crystal, space group, case, method, remark, result
(112̄0)-oriented RbLi₂InCl₆ surface, R3̄, film thickness 6.4 Å, HSE06, -, mean distance to the nearest neighbour 2.478 Å; distance between the film's outermost nuclei 5.220 Å; shortest distance between two atoms 2.267 Å
(110)-oriented WCrB₂ surface, I4₁md, film thickness 4.3 Å, r2SCAN, -, mean distance to the nearest neighbour 1.961 Å; distance between the film's outermost nuclei 2.744 Å; shortest distance between two atoms 1.729 Å
(001)-oriented IrInO₄ surface, P2/c, film thickness 5.3 Å, r2SCAN, -, mean distance to the nearest neighbour 1.920 Å; distance between the film's outermost nuclei 4.377 Å; shortest distance between two atoms 1.795 Å
(110)-oriented BaIrIn₂ surface, Cmcm, film thickness 8.2 Å, r2SCAN, -, mean distance to the nearest neighbour 2.800 Å; distance between the film's outermost nuclei 6.626 Å; shortest distance between two atoms 2.665 Å
(100)-oriented YRh₂B₂C surface, I4/mmm, film thickness 7.5 Å, r2SCAN, -, mean distance to the nearest neighbour 1.876 Å; distance between the film's outermost nuclei 5.700 Å; shortest distance between two atoms 1.457 Å
AlP3, -, "(10-11) film, about 10 Å thick, with Ga for the outermost Al", PBEsol, -, mean distance to the nearest neighbour 2.274 Å; height between the outermost atoms 7.485 Å; distance from a replaced site to the nearest atom of the rest of the film 2.449 Å
(100)-oriented CrB-type tantalum monoboride surface, -, film thickness 8.2 Å, r2SCAN, -, mean distance to the nearest neighbour 2.082 Å; distance between the film's outermost nuclei 6.402 Å; shortest distance between two atoms 1.796 Å
CaScTiPt2, I-4m2, "(100) surface, 8.7 Å film", r2SCAN, -, mean distance to the nearest neighbour 2.640 Å; distance between the film's outermost nuclei 6.940 Å; shortest distance between two atoms 2.426 Å
La3Cu2Zn, P4/mmm, "(110) surface, 10.3 Å film", r2SCAN, -, mean distance to the nearest neighbour 2.960 Å; distance between the film's outermost nuclei 8.024 Å; shortest distance between two atoms 2.910 Å
BaAuGa₂, -, "(001)-cut slab, ~14 Å thick, indexed on the ordered crystal's axes, outermost Ga replaced by Al", PBEsol, -, mean distance to the nearest neighbour 2.779 Å; height between the outermost atoms 13.09 Å; distance from a replaced site to the nearest atom of the rest of the film 2.553 Å
(010)-oriented RhCu₅Al₆ surface, Cmmm, film thickness 12.6 Å, r2SCAN, -, mean distance to the nearest neighbour 2.529 Å; distance between the film's outermost nuclei 10.83 Å; shortest distance between two atoms 2.504 Å
(010)-oriented Au₂Ag₇Ga₂ surface, C2/m, film thickness 8.0 Å, PBEsol, -, mean distance to the nearest neighbour 2.604 Å; distance between the film's outermost nuclei 7.153 Å; shortest distance between two atoms 2.523 Å
Ba2MgO3, C2/c, "(001) surface, 18.7 Å film", HSE06, -, mean distance to the nearest neighbour 2.171 Å; distance between the film's outermost nuclei 17.48 Å; shortest distance between two atoms 1.932 Å
(112̄0)-oriented potassium lanthanum sulfide surface, R3̄m, film thickness 6.4 Å, HSE06, -, mean distance to the nearest neighbour 2.881 Å; distance between the film's outermost nuclei 4.324 Å; shortest distance between two atoms 2.729 Å
(100)-oriented LaRh₂B₂N surface, I4/mmm, film thickness 7.7 Å, r2SCAN, -, mean distance to the nearest neighbour 1.884 Å; distance between the film's outermost nuclei 5.750 Å; shortest distance between two atoms 1.406 Å
CaPd4Ge2, P42/mnm, "(001) surface, 9.6 Å film", r2SCAN, -, mean distance to the nearest neighbour 2.563 Å; distance between the film's outermost nuclei 7.774 Å; shortest distance between two atoms 2.446 Å
(010)-oriented ordered W₀.₂Mo₀.₈Ge₂ surface, Fmmm, film thickness 8.2 Å, r2SCAN, -, mean distance to the nearest neighbour 2.641 Å; distance between the film's outermost nuclei 6.758 Å; shortest distance between two atoms 2.622 Å
ZrSn₂S₅Se, Cm, "2D sheet, thickness 1 layer", HSE06+D3, -, mean distance to the nearest neighbour 2.558 Å; height between the outermost atoms 3.082 Å; lattice constant a 3.671 Å; lattice constant b 19.18 Å
(100)-oriented Pb₂Cd₂SnSe₅ surface, R3̄m, film thickness 10.7 Å, HSE06, -, mean distance to the nearest neighbour 2.712 Å; distance between the film's outermost nuclei 10.84 Å; shortest distance between two atoms 2.535 Å
VSi2O6, C2/c, "(001) surface, 5.0 Å film", r2SCAN, -, mean distance to the nearest neighbour 1.670 Å; distance between the film's outermost nuclei 4.580 Å; shortest distance between two atoms 1.635 Å
FeNi5, Pmmm, "(110) surface, 6.0 Å film", PBEsol, -, mean distance to the nearest neighbour 2.426 Å; distance between the film's outermost nuclei 4.027 Å; shortest distance between two atoms 2.414 Å
Cd2Hg2ZnSe5, I-4m2, "(100) surface, 8.5 Å film", HSE06, -, mean distance to the nearest neighbour 2.550 Å; distance between the film's outermost nuclei 7.037 Å; shortest distance between two atoms 2.428 Å
Zr4AuAs, P4/mcc, "(101) surface, 8.4 Å film", r2SCAN, -, mean distance to the nearest neighbour 2.749 Å; distance between the film's outermost nuclei 6.929 Å; shortest distance between two atoms 2.687 Å
(100)-oriented SrRhNiGa₂ surface, I4̄m2, film thickness 4.1 Å, r2SCAN, -, mean distance to the nearest neighbour 2.539 Å; distance between the film's outermost nuclei 2.599 Å; shortest distance between two atoms 2.415 Å
(100)-oriented ThCrS₃ surface, Pnma, film thickness 3.5 Å, PBEsol, not the ground state, mean distance to the nearest neighbour 2.457 Å; distance between the film's outermost nuclei 2.678 Å; shortest distance between two atoms 2.381 Å
(112̄0)-oriented ScZrPSe surface, R3m, film thickness 9.2 Å, r2SCAN, -, mean distance to the nearest neighbour 2.556 Å; distance between the film's outermost nuclei 7.756 Å; shortest distance between two atoms 2.444 Å
(010)-oriented Zr₄ZnIn surface, C2/m, film thickness 7.8 Å, r2SCAN, -, mean distance to the nearest neighbour 2.904 Å; distance between the film's outermost nuclei 5.814 Å; shortest distance between two atoms 2.852 Å
(010)-oriented Fe₄Co₃PtNi₂ surface, Amm2, film thickness 7.2 Å, PBEsol, -, mean distance to the nearest neighbour 2.436 Å; distance between the film's outermost nuclei 5.620 Å; shortest distance between two atoms 2.387 Å
(110)-oriented Y₂NiZn surface, Fm3̄m, film thickness 7.3 Å, r2SCAN, -, mean distance to the nearest neighbour 2.885 Å; distance between the film's outermost nuclei 5.010 Å; shortest distance between two atoms 2.680 Å
(110)-oriented WNi₂ surface, Immm, film thickness 6.4 Å, r2SCAN, -, mean distance to the nearest neighbour 2.516 Å; distance between the film's outermost nuclei 4.155 Å; shortest distance between two atoms 2.504 Å
TaNb3Ru4, P4/mmm, "(110) surface, 10.7 Å film", r2SCAN, -, mean distance to the nearest neighbour 2.642 Å; distance between the film's outermost nuclei 8.991 Å; shortest distance between two atoms 2.536 Å
(110)-oriented ytterbium hexaboride surface, Pm3̄m, film thickness 11.6 Å, r2SCAN, -, mean distance to the nearest neighbour 1.836 Å; distance between the film's outermost nuclei 10.45 Å; shortest distance between two atoms 1.624 Å